Calculated properties

When one CH4 molecule on monolayer h-BN (free-standing) with a bicyclic 10-atom pore, one H on each of its 8 edge atoms (the relaxed defect's two sides differ, and one is called the upper, in its physisorption well on the upper side on the way in) is calculated with r2SCAN+rVV10, the maximum atomic displacement in the sheet is 0.66 Å and the total spin magnetic moment is 0.00 μ_B.